Calculated properties

[scalar-relativistic MP2] an isolated pair of neutral Ge and W atoms, lowest electronic state found, classical scattering by the repulsive part of the potential, by centre-of-mass energy (remark: not checked against measurements; less sure, as one determinant describes the pair poorly): momentum-transport cross section for collisions at 100 eV = 4.56 Å²
[PBEsol] orthorhombic AlPtLu (Pnma, #62), r2SCAN-relaxed structure, b < a < c: resistivity–mean free path product for transport along a, constant-λ approximation = 16.0 ×10⁻¹⁶ Ω m², product of bulk resistivity and electron mean free path for current along b, with constant mean free path = 15.7 ×10⁻¹⁶ Ω m², ρ₀λ product along c (constant mean free path approximation) = 25.8 ×10⁻¹⁶ Ω m², resistivity-mean free path product ρλ in the constant-λ approximation (from the orientationally averaged conductivity) = 18.2 ×10⁻¹⁶ Ω m²
[transition-state theory on optB88-vdW//r2SCAN+rVV10] methylated a-SiO2 (SiOCH model) with 2.8 Si-CH3 and 1.4 OH per nm², reaction Si(nBu)(OH)3 → C4H11O3Si* + H* (by O-H scission, opening one of the surface's Si-O bonds; Si(nBu)(OH)3 = butyltrihydroxysilane), 10 Pa gas pressure, 1.45 nm² cell (remark: r2SCAN+rVV10 missed its lab check on sticking probabilities; one patch of a glass that a learned potential made; the product can fall back, so it assumes a further step that takes 1 s; the slab may have a lower form): log10(net TOF / s⁻¹) at 150 °C, without competing reactions = 0.9, log10(net TOF / s⁻¹) at 250 °C, without competing reactions = -1.4, log10(net TOF / s⁻¹) at 350 °C, without competing reactions = -3.7, log10(net TOF / s⁻¹) at 450 °C, without competing reactions = -5.3
[LAK ΔSCF on r2SCAN geometries] amorphous phase of InGaZnO4 (3 K/ps quench), O atom (neighbours Zn at 1.92 Å (which has 4 O), Zn at 1.96 Å (4 O), In at 2.27 Å (5 O), In at 2.27 Å (6 O); 2.49 Å from the defect) at an O vacancy (charge +2; the missing O was bonded to 2 In and 1 Zn; nearest metals In at 2.2 Å, Zn at 2.5 Å, Ga at 2.9 Å, In at 3.4 Å and Zn at 3.5 Å) (remark: not checked against measurements; a learned potential made the glass; without the cell's charged background, about 0.2 eV higher per unit of positive charge): EB(O 1s) − ⟨EB(O 1s, defect-free film)⟩ = 0.38 eV
[r2SCAN] 180° domain wall on the (010) plane of Pca2_1 Hf0.75Zr0.25O2, with the tetragonal pattern kept and the polar layers in register, cations ordered with one Zr in each 12-atom cell (remark: not checked against measurements): domain wall formation energy per unit area = 362.8 mJ/m², barrier to translate the whole wall by one step with each O remaining in its original cation tetrahedron = 68.3 mJ/m², polarization step across the wall, oxygen staying in its cation tetrahedron = 104.1 μC cm⁻²
[r2SCAN+rVV10//rev-vdW-DF2] O–Si bond scission of SiO* to O* + Si* over Mo(321) (remark: not checked against measurements): surface reaction energy ΔE, each adsorbate in its own cell = -0.49 eV
[ωB97X-D3(BJ)] gaseous Cu(NH3)⁻, singlet, anion of: amminecopper (remark: the ion is at best metastable): Hirshfeld atomic charge of Cu = -0.88 e, stockholder (Hirshfeld) charge on the ammine group = -0.11 e
[r2SCAN + T-matrix and Boltzmann transport] zinc blende AlAs, Cu_Al center, charge state -2, free-carrier scattering neglected, defect concentration 1 × 10²⁰ cm⁻³ (remark: this method missed its lab check on dopants that give free carriers): κ_lat at 300 K with the defects modeled as pure mass disorder = 68.1 W/(m K)
[RPBE//rev-vdW-DF2] the reaction RuO4* → RuO3* + O* on Ru(0001) precovered with 7.9 NH per nm², 1.02 nm² cell (remark: the layer rearranges into a higher form than its reference, and a lower one may exist; the clean surface's value is doubtful; the top lies below the separated reactants or products): ΔETS relative to the clean surface (gas-phase reference for both) = 1.24 eV
[HSE06] 2H-AlN, O_N center, ground-state structure at each charge state q (remark: not checked against measurements): defect relaxation volume in charge state -1 at EF = E_VBM = 5.2 Å3, relaxation volume in charge state -1 with the Fermi level at the conduction band minimum = -1.8 Å3, rate of change of the formation energy with equibiaxial tensile strain in (001), charge -1, Fermi level at the top of the valence band = -159 meV/%, minimum ∂E_form/∂ε over orientations, uniaxial tension along [100] with lateral relaxation, charge state -1, Fermi level at Ev = -71 meV/%, max ∂E_form/∂ε for [100] uniaxial stress, tension positive, maximum taken over orientations, charge state q = -1, εF = VBM = -27 meV/%
[rev-vdW-DF2] the reaction BF* + H* → HF* + B* on W(110) (remark: not checked against measurements): surface reaction energy ΔE, each adsorbate in its own cell = 2.04 eV
[rev-vdW-DF2//r2SCAN+rVV10] NF3 at the mono-H-terminated Si(111) surface, one H per topmost Si, molecular adsorption, coverage 0.87 nm⁻² (remark: not checked against measurements; at best metastable, as a reacted form is lower in r2SCAN+rVV10): binding energy to the surface (negative if bound) = -0.12 eV